compound  symmetry  case  theory  remark  result
tetragonal AlTlCu2S4  I-4  -  HSE06  -  hole mass (harmonic mean over directions) 0.428 m_e
tetragonal Rb2AgBiCl6 (rubidium silver bismuth chloride)  I4/m  -  r²SCAN  -  hole mass (harmonic mean over directions) 0.543 m_e
hexagonal B6P5N  P-62m  -  rev-vdW-DF2  doubtful  hole mass (harmonic mean over directions) 0.200 m_e
triclinic SiCO4  P1  -  WC  doubtful  hole mass (harmonic mean over directions) 3.640 m_e
monoclinic Ga3AlN3P  Pm  -  mBJ  -  hole mass (harmonic mean over directions) 0.486 m_e
CaHgBr2  R-3m  -  MVS  -  hole mass (harmonic mean over directions) 1.120 m_e
ZnCdHgS3  Cc  -  LDA  -  hole mass (harmonic mean over directions) 0.199 m_e
orthorhombic In2SeS  Imm2  2D sheet, 2-layer  rVV10  doubtful  hole mass (harmonic mean over directions) 2.249 m_e
tetragonal AgBGeO4  I-4  -  OFR2  doubtful  hole mass (harmonic mean over directions) 3.156 m_e
triclinic SnGeSe2S2  P1  -  TM  -  hole mass (harmonic mean over directions) 0.569 m_e
Mg2Ge2PAs3  C2  -  GGA-PBEsol  -  hole mass (harmonic mean over directions) 0.173 m_e; shear modulus (Hill average) 26.15 GPa; Young's modulus (Hill average) 68.47 GPa; Poisson's ratio (Hill average) 0.309; longitudinal speed of sound in a polycrystal 4.927 km/s; transverse speed of sound in a polycrystal 2.589 km/s
InSbS4  P2/m  -  LDA  doubtful: the gap is so narrow that the bands may be inverted  hole mass (harmonic mean over directions) 0.744 m_e
Mg3SeS2  Pm  -  MS1  -  hole mass (harmonic mean over directions) 0.874 m_e; energy of mixing from MgSe and MgS in the R3m structure 8.490 meV/atom
rhombohedral CoFeLa2O6  R-3  -  r2SCAN+rVV10  doubtful  hole mass (harmonic mean over directions) 3.131 m_e
tetragonal VPO5 (vanadyl phosphate)  P4/nmm  2D sheet, 2-layer  LDA  -  hole mass (harmonic mean over directions) 1.411 m_e
monoclinic Hg2Cd2SiGeSe8  C2  -  GGA-PBEsol  -  hole mass (harmonic mean over directions) 0.235 m_e; shear modulus (Hill average) 17.87 GPa; Young's modulus (Hill average) 45.83 GPa; highest zone-centre vibration of the computed cell 416.8 cm⁻¹; energy of mixing from CdHgGeSe4 and CdHgSiSe4 in the I-4 structure 0.394 meV/atom; Poisson's ratio (Hill average) 0.282
orthorhombic CdSr2PAs  Cmc2_1  -  GGA-PBEsol  -  hole mass (harmonic mean over directions) 0.283 m_e
monoclinic Sn5S8Se2  C2/m  2D sheet, 1 layer thick  r2SCAN+D3(BJ)-ATM  -  hole mass (harmonic mean over directions) 0.423 m_e
SiSe2  P-4m2  -  rVV10  doubtful  hole mass (harmonic mean over directions) 0.699 m_e
monoclinic InAl3GaBP6  Cm  -  GGA-PBEsol  -  hole mass (harmonic mean over directions) 0.394 m_e
cubic InRhNbNa  F-43m  -  r2SCAN+SOC  doubtful  hole mass (harmonic mean over directions) 0.366 m_e
orthorhombic AgRbH2Br4  I222  -  GGA-PBEsol  doubtful  hole mass (harmonic mean over directions) 1.703 m_e
monoclinic PbGeI4  C2/m  2D sheet, 1 layer thick  HSE06  doubtful  hole mass (harmonic mean over directions) 0.926 m_e
monoclinic NbRb3SeSTe2  Cm  -  r2SCAN+rVV10  -  hole mass (harmonic mean over directions) 0.958 m_e; energy of mixing from Rb3NbSe2Te2 and Rb3NbS2Te2 in the Fmm2 structure -1.082 meV/atom